Task: estimate the DFT-PBEsol result for rhombohedral Hf₄ZrN₅ in R3̄m (at 5 GPa).
Answer: relative volume variation -1.670 %

Q: What does DFT-PBE give for alpha-gallium(III) nitride (at 6 GPa)?
A: The relative volume variation is -3.220 %.